At the HSE06 level, a (0001)-oriented Al4HfZr2C6 surface in R-3m, No. 166 (16.3 Å thick film) (remark: doubtful: it includes the strain energy of another functional's geometry) shows an E_surf of 1.15 J/m².

At the rev-vdW-DF2 level, In2Ga2TeS5 in Cm, No. 8 shows an electron effective mass m* of 0.15 m_0.

At the LDA level, a neutral Se monovacancy (V_Se) (site 2 of 2) in Zn8S4Se3Te in Pmm2, No. 25 (32-site supercell, all Δμ = 0 relative to the elemental phases) (remark: doubtful: it includes the strain energy of another functional's geometry) shows a ΔEf of 3.85 eV.

According to r2SCAN, Tl3AsSeS2 in Cm, No. 8 has an electron effective mass m* of 0.76 m_0.

At the HSE06 level, WNi2 in Immm, No. 71 shows a DOS within ~0.4 eV of EF of 0.409 states/eV per atom.

At the r2SCAN level, a Mo atom occupying a Cr lattice site (Mo_Cr) in CrPd9Ag2 in P4/mmm, No. 123 (site fraction 1/4) (remark: not the ground state; doubtful: it includes the strain energy of another functional's geometry) shows a substitutional energy of -0.20 eV.

According to PBEsol, RbCdSbBr2Cl4 in C2, No. 5 has a calculated bandgap of 3.21 eV.

According to r2SCAN, an O atom occupying a N lattice site (O_N) in MoN in Pm-3m, No. 221 (site fraction 1/12) has a substitutional energy of -2.64 eV.